Within binary-encounter-Bethe (BEB) theory on G0W0 levels//ωB97X-D3(BJ), gaseous AlBr3(thf) (name: tribromo(tetrahydrofuran)aluminium) (remark: not checked against measurements) is found to have a total electron-impact ionization cross section at 12 eV of 1.49 Å², a total electron-impact ionization cross section at 15 eV of 5.35 Å², a total electron-impact ionization cross section at 20 eV of 11.7 Å², a total electron-impact ionization cross section at 30 eV of 20.4 Å², a total electron-impact ionization cross section at 50 eV of 26.7 Å² and a total electron-impact ionization cross section at 70 eV of 27.5 Å².
Within binary-encounter-Bethe (BEB) theory on G0W0 levels//ωB97X-D3(BJ), gaseous AlF3(SMe2) (name: (dimethyl sulfide)trifluoroaluminium) (remark: not checked against measurements) is found to have a total electron-impact ionization cross section at 12 eV of 0.0628 Å², a total electron-impact ionization cross section at 15 eV of 0.626 Å², a total electron-impact ionization cross section at 20 eV of 3.49 Å², a total electron-impact ionization cross section at 30 eV of 8.40 Å², a total electron-impact ionization cross section at 50 eV of 13.0 Å² and a total electron-impact ionization cross section at 70 eV of 14.4 Å².
Within binary-encounter-Bethe (BEB) theory on Hartree-Fock orbitals with an ωB97M-V threshold, gaseous SiCl3(O2CH) (name: trichloro(formato)silane) (remark: not checked against measurements) is found to have a total electron-impact ionization cross section at 12 eV of 0.0500 Å².
Within binary-encounter-Bethe (BEB) theory on Hartree-Fock orbitals with an ωB97M-V threshold, gaseous [NbCl5]2 (name: niobium pentachloride dimer) (remark: not checked against measurements) is found to have a total electron-impact ionization cross section at 12 eV of 0.466 Å².
Within binary-encounter-Bethe (BEB) theory on Hartree-Fock orbitals with an ωB97M-V threshold, gaseous AlCl3(py) (name: trichloro(pyridine)aluminium) (remark: not checked against measurements) is found to have a total electron-impact ionization cross section at 12 eV of 0.361 Å².